Simulation summary

We ran r²SCAN+rVV10 on luzonite-type GaIn₃As₄ in P4̄3m and found that its E_form is -0.4 eV per atom.

We ran DFT (r2SCAN) on rhombohedral Al₂Mg₃O₆ in R3̄m and found that its modulus of rigidity is 76 GPa and its Young's modulus is 183 GPa.

When rhombohedral Rb₃₁GaB₂F₈Br₂₄Cl₆ in R3m is calculated with r²SCAN+rVV10, the calculated density is 3.32 g/cm^3, the E_hull (compound itself excluded from the hull) is 20 meV atom⁻¹ and the cohesive energy is 3.47 eV per atom.

When orthorhombic Pd₃Cs₂Se₄ in Fmmm is calculated with r²SCANh, the E_form is -0.9 eV per atom.